Simulation summary

r2SCAN predicts that a Ga atom (neighbours O at 1.82, 1.93 and 1.95 Å; nearest metal Ga at 2.87 Å; 1.9 Å from the defect) with the most spin in its sphere at an O vacancy holding one H (charge 0; as H on metal; the missing O was bonded to 1 Ga and 3 Zn; nearest metals Zn at 1.8 Å, Zn at 1.9 Å, Ga at 1.9 Å, Ga at 2.9 Å and Zn at 3.0 Å) in amorphous Ga-Zn-O with Ga:Zn = 1:1 (remark: not checked against measurements; a learned potential made the glass; it may ionize in a larger cell; this method's Ga and In couplings were 30 to 70% too small in two measured radicals; the isotropic part lacks core polarization; this form is never the stable one in HSE06) has an A_iso(⁶⁹Ga) of 3676 MHz, a principal hyperfine parameter A_ii(⁶⁹Ga), smallest by absolute value of 3608 MHz, an intermediate-magnitude ⁶⁹Ga A-tensor principal component of 3610 MHz and a ⁶⁹Ga hyperfine coupling A_zz (largest-magnitude principal value) of 3809 MHz. r2SCAN predicts that the metal with the most spin at an O vacancy (charge +1) in a-In–Ga–Zn–O with cation ratio In:Ga:Zn = 2:3:1 (remark: not checked against measurements; a learned potential made the glass; this method's Ga and In couplings were 30 to 70% too small in two measured radicals; the isotropic part lacks core polarization; such forms are almost never the stable ones; some sites may ionize in a larger cell) has a mean isotropic hyperfine constant a_iso for ⁶⁹Ga over 18 sites where that is Ga of 1831 MHz and a lowest ⁶⁹Ga Fermi-contact hyperfine coupling across 18 sites where that is Ga of 820 MHz. r2SCAN predicts that a Ga atom (neighbours O at 1.81, 1.82, 1.89 and 1.90 Å; nearest metal In at 2.85 Å; 6.15 Å from the defect) at an O vacancy holding one H (charge 0; as H on metal; the missing O was bonded to 3 Ga; nearest metals Ga at 1.8 Å, Ga at 2.1 Å, Ga at 2.3 Å, Zn at 2.8 Å and Ga at 3.1 Å) in amorphous In-Ga-Zn oxide (In:Ga:Zn = 1:4:1) (remark: not checked against measurements; a learned potential made the glass; this method's Ga and In couplings were 30 to 70% too small in two measured radicals; the isotropic part lacks core polarization; this form is never the stable one in HSE06) has an A_iso(⁶⁹Ga) of 164 MHz, a principal hyperfine parameter A_ii(⁶⁹Ga), smallest by absolute value of 160 MHz, an intermediate-magnitude ⁶⁹Ga A-tensor principal component of 160 MHz and a ⁶⁹Ga hyperfine coupling A_zz (largest-magnitude principal value) of 172 MHz. HSE06 on r²SCAN geometries predicts that a Ga atom (neighbours O at 1.83, 1.83 and 1.87 Å; nearest metal Zn at 2.91 Å; 2.07 Å from the defect) at an O vacancy holding one H (charge 0; as H on metal; the missing O was bonded to 1 Ga and 3 Zn; nearest metals Zn at 1.7 Å, Zn at 1.9 Å, Ga at 2.1 Å, Zn at 2.2 Å and In at 3.4 Å) in InGaZnO4 with an amorphous structure (remark: not checked against measurements; a learned potential made the glass; it may ionize in a larger cell; this method's Ga and In couplings were 30 to 70% too small in two measured radicals; the isotropic part lacks core polarization; this form is never the stable one in HSE06) has an A_iso(⁶⁹Ga) of 517 MHz, a principal hyperfine parameter A_ii(⁶⁹Ga), smallest by absolute value of 482 MHz, an intermediate-magnitude ⁶⁹Ga A-tensor principal component of 485 MHz and a ⁶⁹Ga hyperfine coupling A_zz (largest-magnitude principal value) of 583 MHz. LAK on r²SCAN geometries predicts that a Ga atom (neighbours O at 1.86, 1.88, 1.94 and 2.30 Å; nearest metal Ga at 2.97 Å; 1.69 Å from the defect) with the most spin in its sphere at an O vacancy with one H 2.7 Å away (charge 0; as H on metal; the missing O was bonded to 1 In, 1 Ga and 2 Zn; the metals nearest to the vacant site are Ga at 1.7 Å, In at 2.0 Å, Zn at 2.8 Å, Zn at 3.0 Å and Zn at 3.0 Å) in a-In–Ga–Zn–O with cation ratio In:Ga:Zn = 3:1:2 (remark: not checked against measurements; a learned potential made the glass; it may ionize in a larger cell; the isotropic part lacks core polarization; this form is never the stable one in HSE06) has an A_iso(⁶⁹Ga) of 1883 MHz, a principal hyperfine parameter A_ii(⁶⁹Ga), smallest by absolute value of 1813 MHz, an intermediate-magnitude ⁶⁹Ga A-tensor principal component of 1815 MHz and a ⁶⁹Ga hyperfine coupling A_zz (largest-magnitude principal value) of 2022 MHz. LAK on r²SCAN geometries predicts that a Ga atom (neighbours O at 1.86, 1.91, 1.93 and 1.97 Å; nearest metal In at 3.08 Å; 2.0 Å from the defect) at an O vacancy (charge +1; the missing O was bonded to 1 In and 2 Ga; nearest metals Ga at 2.0 Å, In at 2.0 Å, Ga at 2.5 Å, Ga at 3.0 Å and Ga at 3.4 Å) in amorphous In-Ga-O with In:Ga = 1:2 (remark: not checked against measurements; a learned potential made the glass; the isotropic part lacks core polarization; this form is never the stable one in HSE06) has an A_iso(⁶⁹Ga) of 264 MHz, a principal hyperfine parameter A_ii(⁶⁹Ga), smallest by absolute value of 247 MHz, an intermediate-magnitude ⁶⁹Ga A-tensor principal component of 249 MHz and a ⁶⁹Ga hyperfine coupling A_zz (largest-magnitude principal value) of 295 MHz. HSE06 on r²SCAN geometries gives a Ga atom (neighbours O at 1.83, 1.86 and 2.02 Å; H at 1.95 Å; nearest metal Ga at 2.59 Å; 1.85 Å from the defect) with the most spin in its sphere at an O vacancy holding one H (charge 0; as H on metal; the missing O was bonded to 3 Ga; nearest metals Ga at 1.8 Å, Ga at 1.9 Å, Ga at 2.5 Å, Ga at 3.0 Å and Zn at 3.0 Å) in amorphous Ga-Zn-O with Ga:Zn = 5:1 (remark: not checked against measurements; a learned potential made the glass; this method's Ga and In couplings were 30 to 70% too small in two measured radicals; the isotropic part lacks core polarization; this form is never the stable one in HSE06) an A_iso(⁶⁹Ga) of 1569 MHz, a principal hyperfine parameter A_ii(⁶⁹Ga), smallest by absolute value of 1496 MHz, an intermediate-magnitude ⁶⁹Ga A-tensor principal component of 1504 MHz and a ⁶⁹Ga hyperfine coupling A_zz (largest-magnitude principal value) of 1707 MHz.